DFT results

At the DFT (PBEsol) level, a neutral Tl vacancy in Li3TlTe3 in Pm-3m (28-atom cell) shows a density of states within about 0.4 eV of the Fermi level of 0.472 states/eV per atom.
At the PET-OMat-S (machine-learned potential) level, ordered W$_{0.5}$Mo$_{0.5}$Si$_{2}$ in No. 65 shows a volume of 14 Å³/atom.
At the DFT (LDA) level, the (001) surface of MoCrSi2 in P21 (9.4 Å film) shows a density of states within about 0.2 eV of the Fermi level of 0.742 states/eV per atom.
According to r2SCAN+D3(BJ), a nanosheet of ordered Sb$_{2}$S$_{1.5}$Se$_{1.5}$ in No. 10 (3 ML) has a cleavage energy of 0.3 J/m2.
According to LAK, Nb$_{2}$CAs MAX phase has a density of states within about 0.4 eV of the Fermi level of 0.329 states/eV per atom.
At the DFT (LDA) level, the (11$\bar{2}$0) surface plane of RhCu in No. 187 (6.7 Å thin film) shows a calculated band gap of 0.0 eV.
At the DFT (PBE) level, SnGe$_{2}$SeTe$_{2}$ in No. 156 shows a lowest optical phonon at the zone centre (negative if imaginary) of 48.37 cm⁻¹.
According to DFT (PBEsol), CoGdNi4 in Cmmm has a net moment of 1.6 μB/atom.
At the DFT (PBE) level, the (100) surface plane of rutile tungsten dioxide (5.0 Å thin film) shows a surface energy of 1.7 J/m2.
At the HSE06@PBE level, Be3CdO4 in Pm shows a calculated widest gap near the Fermi level of 3.395 eV and a calculated gap between filled and empty levels of 3.395 eV.
According to DFT (LDA), vacancy-ordered double perovskite Cs2PtCl6 in Fm-3m has a hole mass (harmonic mean over directions) of 2.921 m_e.
At the DFT (PBEsol) level, a neutral Ga-on-As antisite (next to 1 Ga and 3 In) in In4Ga3As7 in P1 (28-atom cell, from the pure elements) shows a defect formation energy of 1.9 eV.
At the rVV10 level, ScGe$_{2}$SbS$_{5}$ in No. 156 shows a hole mass (harmonic mean over directions) of 1.335 m_e.
According to PET-OMAD-S (machine-learned potential), TaSi$_{5}$C$_{6}$ in No. 156 has an elastic constant C44 of 53.72 GPa and a Poisson's ratio (Hill average) of 0.284.
According to DFT (LDA), a nanosheet of PbSnO$_{2}$ in No. 99 (2 ML) has a cleavage energy of 0.6 J/m2.
At the DFT (PBEsol) level, MgCdZnO$_{3}$ in No. 8 shows an energy of formation of -1.7 eV/atom.
According to MACE-MPA-0+D3(BJ) (machine-learned potential), Zn-site Al (AlZn) (site 3 of 4) in ordered Mg$_{0.125}$Zn$_{0.875}$O in No. 38 (substitution level 1/14) has a substitution energy of -3.1 eV.
At the DFT (PBE) level, the (010) surface plane of W$_{2}$Mo in No. 69 (4.5 Å thin film) shows a work function of 4.5 eV.
According to DFT (LDA), FeCoNi in No. 12 has a volume of 10 Å³/atom.
At the PW91 level, TiW$_{4}$ in No. 12 shows an energy of formation of -0.1 eV/atom.
At the rev-vdW-DF2 level, a neutral Te antisite on the Se site (TeSe) (site 1 of 2) in Mo$_{2}$SSe$_{2}$Te in No. 156 (24 atoms/cell) shows a mean outward shift of the defect site's first shell of neighbours of 0.045 Å and a largest shift of a host atom of 0.047 Å.
In the lab, SiO2 (phase not stated) shows a mean surface energy of 0.307 J/m² (silica). According to PW91, the (001) surface plane of alpha-cristobalite silicon dioxide (10.6 Å thin film) (remark: doubtful: it includes the strain energy of another functional's geometry) has a surface energy of 1.9 J/m2.
At the DFT (PBE) level, the (11-20) surface of AuCu3 in R-3m (6.7 Å film) (remark: doubtful: the k-mesh, or the interpolation on it, may be too coarse) shows a density of states within about 0.2 eV of the Fermi level of 0.280 states/eV per atom.
At the PBEsol+U level, Sr$_{4}$Hf$_{2}$ZrTiO$_{12}$ in No. 83 shows a mean electron mass of 0.77 m_e.